Calculated properties

## bare m-HfO$_{2}$(001) surface, ordered monolayer of the carboxylic acid C12H24O2 (R-COOH → RCOO* + H*, R = undecyl, H* on a surface anion), 2.53 molecules per nm², 2 per cell
BEEF-vdW on rev-vdW-DF2 geometries results
remark: this kind of calculation missed its lab check; such changes were mostly too negative; includes a rearrangement of the surface
change in work function on coating (the step in the vacuum level, with no band bending): -1.67 eV

## one molybdenum atom on a free-standing, defect-free hexagonal BN monolayer
rev-vdW-DF2 on r2SCAN+rVV10 geometries results
remark: not checked against measurements; assumes that the spin changes freely
barrier to pass through the sheet from where it lands: 4.64 eV

## CH$_{3}$CH$_{2}$CH$_{3}$(ads) → CH$_{3}$CH$_{2}$CH$_{2}$(ads) + H(ads) on the Co(0001) surface
harmonic transition-state theory on RPBE//rev-vdW-DF2 results
log10 of the backward rate constant in s⁻¹ (300 °C, per site at unit coverages): 7.9
log10 of the reaction probability per collision from the gas (300 °C): -14.8

## Si$_{28}$B$_{6}$P$_{4}$O$_{75}$ model of BPSG with three B and two P for every 14 Si, one N2 molecule, at one cell's lowest site, centred 2.88 Å from the nearest atom of the undisturbed glass, closest contact N to O 2.84 Å, at rest
r2SCAN+rVV10 results
remark: the glass is a bond-switching model
Bader charge of the molecule: -0.01 e
bond length in the molecule: 1.112 Å
largest displacement of an atom of the glass: 0.11 Å
strain energy of the glass: 0.02 eV

## H$_{2}$_ads + I_ads -> HI_ads + H_ads on TiN(100) (mixed N/Ti-terminated)
harmonic transition-state theory on optB88-vdW//rev-vdW-DF2 results
remark: the same calculation in rev-vdW-DF2 missed its lab check on barriers; no saddle, and the path may rise further
log10 of the forward rate constant in s⁻¹ (200 °C, per site at unit coverages): -6.5
log10 of the forward rate constant in s⁻¹ (300 °C, per site at unit coverages): -3.3
log10 of the forward rate constant in s⁻¹ (400 °C, per site at unit coverages): -1.0
log10 of the backward rate constant in s⁻¹ (300 °C, per site at unit coverages): 13.0

## [Cr(H$_{2}$O)$_{6}$]³⁺(aq) + C$_{6}$H$_{5}$N$_{3}$(aq) ⇌ [Cr(C$_{6}$H$_{5}$N$_{3}$)(H$_{2}$O)$_{5}$]³⁺(aq) + H$_{2}$O, ligand, in any protonation state: benzotriazole
ωB97M-V/C-PCM//B3LYP-D4 with no outer waters results
remark: the same calculation in ωB97M-V/SMD missed its lab check
log10 of the binding constant at 25 °C: 2.8

## amorphous InGaZnO4, Zn atom (bonded to 4 O; 3.38 Å from the defect) at an O vacancy (charge +2; the missing O was bonded to 2 Ga and 1 Zn; nearest metals Ga at 2.1 Å, Zn at 2.2 Å, Ga at 2.6 Å, Zn at 3.0 Å and In at 3.2 Å)
DFT-r2SCAN results
remark: not checked against measurements; a learned potential made the glass; without the cell's charged background, about 0.2 eV higher per unit of positive charge; with the core hole its sign may differ
initial-state Zn 1s binding-energy shift (relative to its element's mean in the defect-free film): -0.02 eV
initial-state Zn 1s binding-energy shift (relative to the same atom without the defect): 0.02 eV

## thermal ALD of Al3Ta on Al-terminated Al3Ta(110) from TaF5, then Al(C2H5)3, doses: 10 Pa for 2 s then 100 Pa for 10 s, with 5 s purges
a mean-field microkinetic model on RPBE//rev-vdW-DF2 (worse than guessing on published processes) results
remark: this model missed its lab check; no growth of Al3Ta, with solid Ta2C favoured; that may be false, as this functional puts deposition too far uphill; not yet steady
net Al growth per cycle (100 °C): 0.00 atoms/nm²
net Ta growth per cycle (100 °C): 0.051 atoms/nm²

## reaction 3/2 [RhCl3]2(g) + 17/6 Si3H8(g) → Rh3Si4(s) + 9/2 SiCl2(g) + 34/3 H2(g)
CCSD(T) with measured sublimation enthalpies and rev-vdW-DF2's formation energy of the solid results
reaction enthalpy at 298 K: -14.35 eV

## anatase TiO$_{2}$(101), initially without adsorbates, modified by swapping 1.7 O per square nanometre for 2 Br apiece, 1.16 nm² cell
r2SCAN+rVV10 results
number of broken back bonds in the cell: 0.0

## α-cristobalite SiO2(101) with 4.9 single silanols per nm², O atom (in C2H7HfO3; bonded to H and Hf; accepting an H bond from O) of the adsorbed product of the step O-Hf(OMe)3* + H2O → O-Hf(OH)(OMe)2* + MeOH (earlier: Hf(OMe)4 monomer binds at O-H and loses OMe as MeOH), coverage 0.61 per nm²
r2SCAN+rVV10 results
remark: the product may have lower forms
bond length O-H: 0.96 Å
bond length O-Hf: 2.04 Å
hydrogen-bond length from H to its acceptor (accepted from O): 1.79 Å
height above the adsorbate-free surface's top heavy atom: 1.4 Å

## clean molybdenum (110) surface, inhibitor layer of ethanethiol (bound by EtSH → C2H5S* + ½ H2), 1.54 nm² cell
r2SCAN+rVV10 results
remark: this method missed its lab check on layers' densities and losses
saturation coverage (until sites run out or further molecules gain over 2.0 eV less than the first): 5.9 molecules per nm²